DFT results

tetragonal germanium oxide, uniaxially strained by +2% along [001] by DFT-LDA → mean electron mass 0.22 electron masses
Ga3Sc4BN8 (space group #6) by DFT (PBE) → lattice constant a 5.903 Å, lattice constant b 3.375 Å, lattice constant c 9.964 Å, density 4.282 g/cm³, mean distance to the nearest neighbour 1.902 Å, β of the conventional cell 90.25 °